{"formula": "ordered In₀.₂₅Al₀.₇₅Te", "sg": "P6₃mc", "xc": "PET-MAD-S 1.6+D3(BJ) (machine-learned potential)", "isotropic shear modulus μ (Hill approximation) [GPa]": 17.28, "VRH-averaged elastic modulus E [GPa]": 42.62, "elastic stiffness constant C11 [GPa]": 70.19, "elastic stiffness constant C12 [GPa]": 19.65, "elastic stiffness constant C13 [GPa]": 8.16, "elastic stiffness constant C33 [GPa]": 39.75}
{"formula": "sodium zinc chloride NaZnCl₃", "sg": "R-3", "xc": "HISS", "calculated minimum direct band gap [eV]": 6.520, "isotropic shear modulus μ (Hill approximation) [GPa]": 11.50, "VRH-averaged elastic modulus E [GPa]": 30.95, "elastic stiffness constant C11 [GPa]": 58.13, "elastic stiffness constant C12 [GPa]": 29.89, "elastic stiffness constant C13 [GPa]": 20.48}
{"formula": "RbAgO2", "sg": "Cmcm", "xc": "DD-r2SCANH", "calculated band-gap energy [eV]": 3.84}
{"formula": "Ta5Rh", "sg": "C2/m", "xc": "r2SCAN+rVV10", "V/N [Å3/atom]": 17.0}
{"formula": "stannite-type Cu₂HgGeS₄", "xc": "MACE-MPA-0+D3(BJ) (machine-learned potential)", "remark": "without LO-TO splitting", "top zone-centre optical mode [cm-1]": 351}
{"formula": "Ta-Nb-Co-Al compound TaNbCo₆Al₄", "sg": "I4/mmm", "case": "ε_biax = -0.75% in the (001) plane", "xc": "mBEEF", "density of states within about 0.4 eV of the Fermi energy [states/eV per atom]": 0.471}
{"formula": "TiW4", "sg": "R-3m", "xc": "TM", "density of states within about 0.2 eV of the Fermi energy [states/eV per atom]": 0.479}
{"formula": "rubidium gold hydride Rb₂AuH₅", "sg": "I4mm", "xc": "r²SCAN", "V/N [Å3/atom]": 19.8}